Computed values

CdGeTeO6 (P312, no. 149), neutral oxygen vacancy, 27-atom cell, from the pure elements; HSE06 hybrid DFT; defect formation energy: 2.7 eV
Cs2SbOF5 (I4mm), neutral Cs vacancy, 36-atom cell, from the pure elements; SevenNet-0+D3(BJ) (machine-learned potential); defect formation energy: 4.7 eV
AgNi2IrO6 (R3, no. 146); vdW-DF2; density of states within about 0.4 eV of the Fermi level: 0.683 states/eV per atom; spin polarisation near the Fermi level: 6.59 %; largest spin moment on one atom: 0.990 μB
Co3RhMn4 (I4/mmm, no. 139), (100) surface plane, 6.1 Å film; r2SCAN meta-GGA; net moment: 2.6 μB per atom